KNaLi2S2 [P4mm], neutral S vacancy (site 2 of 2), 24-atom cell | hybrid DFT (HSE06) | computed largest energy gap near the Fermi level 2.291 eV | computed ε(lowest unoccupied) − ε(highest occupied) 0.982 eV
K8Na3Tl13 [R-3m] | optB88-vdW (remark: doubtful: it includes the strain energy of another functional's geometry) | ΔHf -0.17 eV per atom
monoclinic Ge₂STe [P2₁/m], (110) surface plane, 6.6 Å film | DFT (LDA) (remark: doubtful: it includes the strain energy of another functional's geometry) | surface energy 0.38 J/m2
orthorhombic MoReSe₄ [Pmmn] | HSE06+D3(BJ) | computed electronic band gap 0.00 eV
tetragonal Rb₂CuF₅ [P4/mmm], neutral vacant Rb site, 32-atom cell | vdW-DF-cx (remark: doubtful) | computed largest energy gap near the Fermi level 0.536 eV
trigonal Mg₂ScPd₂ [P3̄m1], Zn replacing Mg, 1 in 12 | hybrid DFT (HSE06) | ΔE_sub 0.16 eV
orthorhombic La₂ScRh₄Ge₃ [C222], Zn replacing Ge (5-fold site), 1 in 9 | hybrid DFT (HSE06) (remark: doubtful: this method may have relaxed the cell to another structure than the given one) | ΔE_sub 1.20 eV
trigonal Ca₄Pb₆As₆O₂₄BrCl [P3̄] | DFT (r2SCAN) | ΔHf -1.91 eV per atom
orthorhombic CaZn [Cmcm], neutral C interstitial, 24-atom cell | WC | electronic density of states near the Fermi level (within about 0.4 eV) 0.693 states/eV per atom
CsVCl6 [F-43m], (110) surface, 14.2 Å film | BEEF-vdW (remark: doubtful: it includes the strain energy of another functional's geometry) | surface energy 0.10 J/m2
tetragonal SrAuCuSi₂ [I4̄m2] | PET-OMAD-S (machine-learned potential) | C44 62.72 GPa | Poisson's ratio from the Hill-averaged bulk and shear moduli 0.260 | polycrystalline P-wave velocity 4.647 km s⁻¹ | shear sound speed (polycrystalline) 2.645 km s⁻¹ | Debye characteristic temperature from elastic data 333.5 K
tetragonal TiNb₂Mn₃ [P4/mmm], (110) surface plane, 4.2 Å film | DFT-PBEsol | average nearest-neighbor distance 2.442 Å | slab thickness d between the centres of the outermost atoms 2.314 Å | closest atom–atom distance 2.429 Å
monoclinic Sn₃Ge₂Si₇ [Pm], Al replacing Ge (next to 2 Si and 2 Sn), 1 in 4 | DFT (LDA) (remark: doubtful: it includes the strain energy of another functional's geometry) | ΔE_sub 0.42 eV
monoclinic TiRu₂IrCo₄ [C2/m], neutral vacant Ti site, 32-atom cell, from the pure elements | PET-OMat-S (machine-learned potential) | defect formation enthalpy ΔHf 3.35 eV
monoclinic InGa₂Al₃Sb₆ [Pm] | DFT (r2SCAN) | unit cell dimension a 6.218 Å | lattice constant b 4.397 Å | c-axis lattice parameter 13.22 Å
trigonal Ba₃ScRu₂O₉ [P3̄m1], Ca replacing Ba (site 1 of 2), 1 in 6 | OFR2 | electronic density of states near the Fermi level (within about 0.4 eV) 0.489 states/eV per atom | total spin moment ms of the cell 0.006 Bohr magnetons | maximum site-projected spin moment 1.320 Bohr magnetons